Simulation summary

- orthorhombic ScNbRu2 in No. 51: r²SCAN volume 16.1 Å³ per atom
- orthorhombic ScCoZn2 in No. 63: r²SCAN volume 15.2 Å³ per atom
- hexagonal Mg14HfBi in No. 187: r²SCAN volume 22.8 Å³ per atom
- monoclinic Pt3GaSi2 in No. 11: r²SCAN volume 15.3 Å³ per atom
- Li3Mg2NpO6 in C2/m: r²SCAN volume 10.3 Å³ per atom
- cubic Gd3GaO in No. 221: r²SCAN volume 21.5 Å³ per atom
- monoclinic Y6PdP2Se3 in No. 12: r²SCAN volume 23.7 Å³ per atom
- orthorhombic Nb2VRh in No. 40: r²SCAN volume 15.9 Å³ per atom
- Sr3BiV3O12 in C2/m: r²SCAN volume 14.2 Å³ per atom
- Ta5Nb4In2 in C2/m: r²SCAN volume 18.6 Å³ per atom
- CaY4Se5 in I4/m: r²SCAN volume 24.1 Å³ per atom
- tetragonal Ti3CrPd12 in No. 123: r²SCAN volume 14.8 Å³ per atom
- tetragonal PbFePa2O8 in No. 82: r²SCAN volume 13.0 Å³ per atom
- Cs2RhBr6 in Fm-3m: r²SCAN+rVV10 volume 32.5 Å³ per atom
- orthorhombic CaNiGa4 in No. 63: r²SCAN volume 17.1 Å³ per atom
- monoclinic La4SnBiTe2 in No. 10: r²SCAN+rVV10 volume 35.1 Å³ per atom
- tetragonal Hf3Al2 in No. 136: r²SCAN volume 19.6 Å³ per atom
- Pd4Ag3Sb in I4/mmm: r²SCAN volume 16.5 Å³ per atom
- orthorhombic Sr3Rh3Si2 in No. 62: r²SCAN volume 22.1 Å³ per atom
- rhombohedral La2MgPdO6 in No. 148: r²SCAN volume 12.2 Å³ per atom
- cubic CaLaMg2 in No. 225: r²SCAN volume 31.4 Å³ per atom
- tetragonal LaZrSb in No. 129: r²SCAN+rVV10 volume 28.1 Å³ per atom
- rhombohedral Li8HgGa2 in No. 166: r²SCAN volume 16.2 Å³ per atom
- Y2NbPt4Ge3 in P-4m2: r²SCAN volume 18.7 Å³ per atom